Simulation summary

formula	space group	system	method	remark	result
tetragonal SrNa3O	P4/nmm	-	r2SCAN	-	volume 29 Å^3/atom
orthorhombic NbCr2Y4SbO14	P2221	-	r2SCAN+U	the magnetic order is undecided	largest atom-resolved magnetic moment 2.45 μB; saturation magnetization 0.26 T; E(lowest non-FM order) − E(FM) -1 meV per magnetic atom
KSrLaTe7	Cmcm	-	rev-vdW-DF2	-	magnetic moment per atom 0.0 μB per atom
monoclinic RuTiYO6	P21/c	-	r2SCAN	-	largest atom-resolved magnetic moment 1.40 μB; saturation magnetization 0.00 T; E(lowest non-FM order) − E(FM) -58 meV per magnetic atom
hexagonal Au6CuGe2	P-62m	-	a learned potential, on a structure that the potential relaxed and DFT didn't	-	V_MLIP (MLIP-relaxed geometry, not DFT-relaxed) 16.30 Å^3/atom; formation energy from a machine-learning potential on its own relaxed structure without DFT relaxation 0.092 eV atom⁻¹; MLIP energy above competing phases (MLIP-relaxed structure, no DFT relaxation) 116 meV atom⁻¹
W5Si3-type Cr5Si3	-	double counting: fixed, kelvin: 600	r2SCAN+DMFT at 600 K with a fixed double counting	-	proportion of states on the magnetic ions at the poorer edge of the DMFT band gap, defined as 0 if the gap is absent or set by a broad band 0.00 %
orthorhombic Be5Ti4Si3	Amm2	-	r2SCAN	-	bulk modulus K 152 GPa
PbSb2O6-type CaSb2O6	-	-	r2SCAN	-	crystal density 5.23 g/cm3; energy relative to competing phases -78 meV atom⁻¹; atomisation energy per atom 4.76 eV atom⁻¹
hexagonal Ni5Ge3	P63/mcm	-	r2SCAN	-	crystal density 8.65 g/cm3; energy relative to competing phases 82 meV atom⁻¹; atomisation energy per atom 4.55 eV atom⁻¹; DOS at E_F 0.42 per eV per atom
Ir2TiAl	I4/mmm	-	r2SCAN, with independent particles	-	imaginary part of the film's refractive index at 365 nm 3.32; index of refraction of the film at 365 nm 3.59
cubic SnInPd2	Fm-3m	-	r2SCAN	-	E_f -0.4 eV atom⁻¹
tetragonal Cd5MgAs4	I41/a	temperature: 300	r2SCAN+rVV10	-	largest principal value of the r2SCAN BTE lattice thermal conductivity tensor at 300 K 0.52 W m-1 K-1; isotope-pure κ_ph at T = 300 K, averaged over directions (BTE, r2SCAN) 0.49 W m-1 K-1; Γ_4ph/Γ_total of heat-carrying phonons at 300 K (r2SCAN, BTE) 21.8 %; mean free path above which phonons carry half of the heat at 300 K (Boltzmann transport, r²SCAN) 35.0 nm; lattice thermal conductivity κ_a at 300 K from r2SCAN BTE calculations 0.52 W m-1 K-1; lattice thermal cond. κ_latt ∥ b (T = 300 K, r2SCAN, Boltzmann eq.) 0.52 W m-1 K-1
cubic CeBaAs2	Fd-3m	temperature: 300	Boltzmann equation in PET-OMat, on a structure that the potential relaxed and DFT didn't	-	direction-averaged lattice thermal conductivity at 300 K from the phonon BTE with a machine-learning interatomic potential 5.67 W m-1 K-1; MLIP-BTE lattice thermal conductivity κ_L in the best-conducting direction at 300 K 5.67 W m-1 K-1; lattice contribution to the thermal conductivity at 300 K, minimized over direction (Boltzmann equation, ML interatomic potential) 5.67 W m-1 K-1; ratio of largest to smallest principal lattice thermal conductivity at 300 K from the phonon Boltzmann equation with a machine-learnt potential 1.00; average isotopically pure lattice thermal conductivity at 300 K (BTE, machine-learning potential) 5.70 W m-1 K-1; average phonon broadening relative to mode frequency at 300 K from the BTE with a machine-learning force field 0.80 %
Ca7ZrN6	Ibam	-	TASK	-	computed VBM–CBM gap 2.6 eV
LaAgTi2O6	R32	-	r2SCAN	-	E_f -3.0 eV atom⁻¹
orthorhombic SnHgSrBa	Amm2	(013) slab	r2SCAN	perhaps lowered by a distortion	surface energy per unit area 0.5 J/m²
La3CuNi2O9	P-3c1	-	r2SCAN	-	bulk modulus K 181 GPa
rhombohedral Zr5Hf3Ba8O24	R-3m	-	r2SCAN	-	E_f -3.6 eV atom⁻¹
trigonal Hf3C2N	P-3m1	-	r2SCAN	-	rigidity modulus 202 GPa; elastic modulus 479 GPa
triclinic MnSi3P5	P1	-	r2SCAN	-	crystal density 3.40 g/cm3; atomisation energy per atom 3.99 eV atom⁻¹
VRe4N3	P63/mmc	-	r2SCAN	-	volume 11 Å^3/atom
monoclinic GaIn5Ni3Li6O15	C2/c	-	r2SCAN	-	magnetic moment per atom 0.0 μB per atom
monoclinic Ga3InMg4Sb4Se4	Pm	-	r2SCAN+rVV10	-	bulk modulus K 50 GPa
trigonal Cu2LaBS4	P3121	-	HSE06	-	computed VBM–CBM gap 2.3 eV
orthorhombic Sn4BiPTe4	Pnma	-	HSE06	-	computed VBM–CBM gap 0.3 eV
orthorhombic ScCuCsTe3	Cmcm	-	optB86b-vdW	-	volume 32 Å^3/atom
tetragonal RuSc2N	I4mm	-	r2SCAN	-	E_f -1.3 eV atom⁻¹
monoclinic W3Lu2O12	Pm	-	r2SCAN	-	computed lowest direct bandgap 4.83 eV
cubic NbCo2Sb	Fm-3m	-	r2SCAN	-	computed VBM–CBM gap 0.0 eV
triclinic Al10NiMgTl2F36	P-1	-	r2SCAN	-	bulk modulus K 56 GPa
orthorhombic BOF	Pca21	gap: G0W0, wavelength: 308, thickness: 500	G0W0@r2SCAN	-	computed G0W0 band gap to which the spectrum is shifted 13.37 eV
rhombohedral CdMg2Ag2Se4	R-3m	-	r2SCAN+rVV10	-	crystal density 6.06 g/cm3; atomisation energy per atom 3.25 eV atom⁻¹